First-principles data

RPBE on rescaled r²SCAN geometries predicts that an extra Br atom in amorphous WSi2 (in one cell, at the most stable site, with nearby atoms W 2.55, W 2.59, Si 2.86, W 2.96 Å away, without zero-point energy) (remark: not checked against measurements; a site's energy may be too low, if the glass itself settled; a most stable site has a host atom moved to another place, and a lower one may have been missed; a learned potential made the glass) has an energy of solution per solute atom at the most favorable site with respect to gas-phase Br2 of 1.57 eV.

RPBE on rescaled r²SCAN geometries predicts that an extra He atom in amorphous WN (in one cell, at the most stable site, with nearby atoms N 2.33, N 2.40, N 2.44, W 2.45, N 2.48, N 2.60, N 2.63, N 2.64, W 2.93, W 2.98, W 3.07, W 3.07, W 3.12 Å away, without zero-point energy) (remark: not checked against measurements; a learned potential made the glass) has a lowest solution energy per atom vs. He gas of 0.76 eV.

PBEsol on rescaled r²SCAN geometries predicts that one helium atom introduced into the amorphous Ru50Ta50 structure (in one cell, at the most stable site, with nearby atoms Ta 1.98, Ta 2.13, Ta 2.56 Å away, without zero-point energy) (remark: not checked against measurements; a learned potential made the glass) has a lowest solution energy per atom vs. He gas of 2.31 eV.

DFT (r2SCAN) gives an extra S atom in amorphous MoN (mean over cells, without zero-point energy) (remark: not checked against measurements; a most stable site has a host atom moved to another place, and a lower one may have been missed; a cell of the glass isn't fully settled; a learned potential made the glass) an energy change per atom on dissolving from triplet S2 gas into the most stable site of -1.31 eV.

DFT (r2SCAN) predicts that one hydrogen atom introduced into the amorphous W64B20N16 structure (in one cell, at the most stable site, with nearby atoms W 1.87, W 1.95, W 1.95 Å away, without zero-point energy) (remark: not checked against measurements; a learned potential made the glass) has an energy of solution per solute atom at the most favorable site with respect to gas-phase H2 of -0.09 eV.

DFT (r2SCAN) predicts that one oxygen atom introduced into the amorphous Ta50N32O18 structure (in one cell, at the most stable site, with nearby atoms Ta 2.10, Ta 2.12, Ta 2.16, Ta 2.18 Å away, without zero-point energy) (remark: not checked against measurements; the glass itself settled at a site, which makes this unsure; a most stable site has a host atom moved to another place, and a lower one may have been missed; a learned potential made the glass) has an energy change per atom on dissolving from triplet O2 gas into the most stable site of -4.50 eV.

RPBE on rescaled r²SCAN geometries predicts that one argon atom introduced into the amorphous Ti37Al27C36 structure (in one cell, at the most stable site, with nearby atoms Ti 2.67, C 2.85, Al 2.89, Ti 2.89, Ti 3.12 Å away, without zero-point energy) (remark: not checked against measurements; the glass itself settled at a site, which makes this unsure; a most stable site has a host atom moved to another place, and a lower one may have been missed; a learned potential made the glass) has a lowest solution energy per atom vs. Ar gas of 3.71 eV.

DFT (r2SCAN) predicts that one bromine atom introduced into the amorphous Ti42Si8N50 structure (mean over cells, without zero-point energy) (remark: not checked against measurements; the glass itself settled at a site, which makes this unsure; a most stable site has a host atom moved to another place, and a lower one may have been missed; a cell of the glass isn't fully settled; a site's energy may be too low, if the glass itself settled; a learned potential made the glass) has an energy of solution per solute atom at the most favorable site with respect to gas-phase Br2 of -1.30 eV.

DFT (r2SCAN) predicts that one oxygen atom introduced into the amorphous Ni50Zr50 structure (in one cell, at the most stable site, with nearby atoms Zr 2.25, Zr 2.32, Zr 2.33, Zr 2.33, Zr 2.33, Zr 2.35 Å away, without zero-point energy) (remark: not checked against measurements; a site's energy may be too low, if the glass itself settled; a most stable site has a host atom moved to another place, and a lower one may have been missed; a learned potential made the glass) has an energy change per atom on dissolving from triplet O2 gas into the most stable site of -5.57 eV.

RPBE on rescaled r²SCAN geometries gives an extra He atom in amorphous TiN (mean over cells, without zero-point energy) (remark: not checked against measurements; a learned potential made the glass) a lowest solution energy per atom vs. He gas of 1.03 eV.

RPBE on rescaled r²SCAN geometries predicts that an extra Cl atom in amorphous W4N (in one cell, at the most stable site, with nearby atoms W 2.41, W 2.44, W 2.46, W 2.54, N 2.76, W 2.91, W 2.94 Å away, without zero-point energy) (remark: not checked against measurements; a most stable site has a host atom moved to another place, and a lower one may have been missed; a learned potential made the glass) has an energy of solution per solute atom at the most favorable site with respect to gas-phase Cl2 of 1.41 eV.

RPBE on rescaled r²SCAN geometries gives one fluorine atom introduced into the amorphous Ru80P20 structure (in one cell, at the most stable site, with nearby atoms Ru 2.06, Ru 2.11, Ru 2.51, Ru 2.61 Å away, without zero-point energy) (remark: not checked against measurements; a learned potential made the glass) an energy of solution per solute atom at the most favorable site with respect to gas-phase F2 of -0.61 eV.

PBEsol on rescaled r²SCAN geometries predicts that one oxygen atom introduced into the amorphous Ta50Si20N30 structure (in one cell, at the most stable site, with nearby atoms Ta 2.14, Ta 2.17, Ta 2.18, Ta 2.19 Å away, without zero-point energy) (remark: not checked against measurements; a site's energy may be too low, if the glass itself settled; a most stable site has a host atom moved to another place, and a lower one may have been missed; a learned potential made the glass) has an energy change per atom on dissolving from triplet O2 gas into the most stable site of -3.54 eV.

PBEsol on rescaled r²SCAN geometries predicts that one helium atom introduced into the amorphous Ta36Si14N50 structure (in one cell, at the most stable site, with nearby atoms N 2.48, N 2.52, N 2.54, N 2.55, N 2.57, N 2.59, Si 2.66, Ta 2.68, Ta 2.77, N 2.80, Ta 2.93, Ta 3.16, Ta 3.18, Ta 3.22 Å away, without zero-point energy) (remark: not checked against measurements; a cell of the glass isn't fully settled; a learned potential made the glass) has a lowest solution energy per atom vs. He gas of 0.53 eV.

PBEsol on rescaled r²SCAN geometries gives one oxygen atom introduced into the amorphous NbN structure (mean over cells, without zero-point energy) (remark: not checked against measurements; a most stable site has a host atom moved to another place, and a lower one may have been missed; a cell of the glass isn't fully settled; a learned potential made the glass) an energy change per atom on dissolving from triplet O2 gas into the most stable site of -3.96 eV.

DFT (r2SCAN) predicts that one chlorine atom introduced into the amorphous Ta4N structure (mean over cells, without zero-point energy) (remark: not checked against measurements; a most stable site has a host atom moved to another place, and a lower one may have been missed; a learned potential made the glass) has an energy of solution per solute atom at the most favorable site with respect to gas-phase Cl2 of -0.53 eV.

PBEsol on rescaled r²SCAN geometries predicts that one boron atom introduced into the amorphous W2N structure (in one cell, at the most stable site, with nearby atoms W 2.23, W 2.23, W 2.24, W 2.25, W 2.29, W 2.36, W 2.53 Å away, without zero-point energy) (remark: not checked against measurements; a learned potential made the glass) has an Es at the most stable site per atom (α-rhombohedral B reference) of -2.09 eV.

DFT-PBEsol gives an extra O atom in amorphous VN (begun with parallel moments, in one cell, at the most stable site, with nearby atoms V 1.96, V 1.98, V 2.01, V 2.10 Å away, without zero-point energy) (remark: not checked against measurements; a most stable site has a host atom moved to another place, and a lower one may have been missed; a learned potential made the glass) an energy change per atom on dissolving from triplet O2 gas into the most stable site of -3.34 eV.

DFT (r2SCAN) predicts that one fluorine atom introduced into the amorphous Ta4N structure (mean over cells, without zero-point energy) (remark: not checked against measurements; a most stable site has a host atom moved to another place, and a lower one may have been missed; a learned potential made the glass) has an energy of solution per solute atom at the most favorable site with respect to gas-phase F2 of -3.34 eV.

PBEsol on rescaled r²SCAN geometries gives one carbon atom introduced into the amorphous TiN structure (in one cell, at the most stable site, with nearby atoms Ti 2.10, Ti 2.12, Ti 2.13, Ti 2.15, Ti 2.20, Ti 2.28 Å away, without zero-point energy) (remark: not checked against measurements; a site's energy may be too low, if the glass itself settled; a most stable site has a host atom moved to another place, and a lower one may have been missed; a learned potential made the glass) an E_sol per atom at the most stable site, diamond reference of -0.59 eV.

RPBE on rescaled r²SCAN geometries predicts that one carbon atom introduced into the amorphous Al60Ti40 structure (in one cell, at the most stable site, with nearby atoms Ti 2.03, Ti 2.04, Al 2.07, Ti 2.12, Ti 2.18, Ti 2.18 Å away, without zero-point energy) (remark: not checked against measurements; a learned potential made the glass) has an E_sol per atom at the most stable site, diamond reference of -1.05 eV.